First-principles data

Formula  Symmetry  Case  measured  Functional  Remark  Result
TiCoCuSe4  Imma  -  -  GGA-PBEsol  -  electronic density of states near the Fermi level (within about 0.4 eV) 0.550 states/eV per atom
L12 Pt3Cr  Pm-3m  Ge dopant on a Cr site, 1 out of 8  -  HSEsol  -  max. atomic spin moment ms 3.371 μB
RuScSr2O6  R-3  F dopant on an O site, 1 out of 18  -  SOGGA  not the ground state; doubtful: it includes the strain energy of another functional's geometry  ΔE_sub -1.1 eV
ZnPt9V2  P4/mmm  neutral Pt-site vacancy (site 1 of 4), 48 atoms/cell  -  r2SCAN meta-GGA  -  mean outward NN displacement Δr around the defect -0.050 Å; max. displacement of host atoms 0.098 Å
rocksalt zinc(II) oxide  -  -  ZnO (hexagonal): band gap = 3.3 eV (298 K, direct, approximate)  DFT-LDA  -  computed largest gap near EF 0.830 eV; computed occupied-unoccupied gap 0.830 eV
SnCuPd2  P4/mmm  Pb dopant on a Sn site, 25% Pb substitution  -  GGA-PBEsol  -  electronic density of states near the Fermi level (within about 0.4 eV) 0.393 states/eV per atom
PbSr4O5  I4  -  -  HSE06 hybrid DFT  -  computed largest gap near EF 3.749 eV; computed occupied-unoccupied gap 3.749 eV
Pb2AlHf5  -  thin (101)-oriented layer, slab thickness of about 7 Å  -  r2SCAN meta-GGA  -  electronic density of states near the Fermi level (within about 0.2 eV) 0.776 states/eV per atom
Mn2Fe2PdNi5  Pmmm  -  -  r2SCAN meta-GGA  -  B0 174 GPa
lithium hydrogen selenide  Cc  As dopant on a Se site, 1 out of 24  -  r2SCAN+rVV10  -  net spin magnetization integrated over the cell 1 μB
ordered PbS0.4Se0.6(010) surface  Immm  12.1 Å thick  -  r2SCAN meta-GGA  -  surface formation energy 0.2 J/m2
Hg5CdS2Te4  P3m1  Se dopant on a Te site (site 3 of 4), 1 out of 12  -  MACE-MPA-0 (machine-learned potential)  -  ΔE_sub -0.1 eV